Computed values

Formula & System & Theory & Remark & Result \\
\hline
rutile TiO$_{2}$ with 1 Ti replaced by La and 1 interstitial lithium in a supercell of 8 formula units & energetically most favorable arrangement found, stress-free (P1), referred to the ideal rutile cell with a ≤ b & r2SCAN+rVV10 & this method missed its lab check; the rutile cell is partly reconstructed; the cell is polar, so this may be a frozen ferroelectric's response; undoped rutile TiO2 comes out much too soft & soft-mode share of the b-axis lattice permittivity 0.15 \\
perovskite BaTiO$_{3}$ with 4 Ti replaced by Sn in a supercell of 8 formula units & single quasirandom supercell relaxed to zero stress, Cc, pseudocubic axes ordered a ≤ b ≤ c & LDA & the same calculation in r2SCAN+rVV10 missed its lab check; the cell is polar, so this may be a frozen ferroelectric's response & soft-mode share of the b-axis lattice permittivity 0.14; soft-mode fraction of the ionic dielectric tensor component ε$_{ion}$,cc 0.14 \\